Computed values

r2SCAN meta-GGA run on Co2Ni5Cu2 [C2/m] finished: plasma frequency = 5.91 eV, rms Fermi velocity = 4.28 ×10⁵ m/s, resistivity times mean free path = 8.95 ×10⁻¹⁶ Ω m², lowest plasma frequency = 5.84 eV, highest plasma frequency = 6.03 eV, resistivity times mean free path along best axis = 8.43 ×10⁻¹⁶ Ω m²
r2SCAN meta-GGA run on LiPdIn₂ [Fm-3m, #225] finished: plasma frequency = 7.12 eV, rms Fermi velocity = 11.7 ×10⁵ m/s, resistivity times mean free path = 12.1 ×10⁻¹⁶ Ω m²
r2SCAN meta-GGA run on ytterbium(II) fluoride (YbF₂) [P4₂/mnm, #136] finished: plasma frequency = 1.67 eV, rms Fermi velocity = 1.34 ×10⁵ m/s, resistivity times mean free path = 66.0 ×10⁻¹⁶ Ω m², lowest plasma frequency = 1.64 eV, highest plasma frequency = 1.68 eV, resistivity times mean free path along best axis = 64.2 ×10⁻¹⁶ Ω m²
r2SCAN meta-GGA run on FePd₃Zn₂ [P4/mmm, #123] finished: plasma frequency = 4.94 eV, rms Fermi velocity = 5.65 ×10⁵ m/s, resistivity times mean free path = 13.0 ×10⁻¹⁶ Ω m²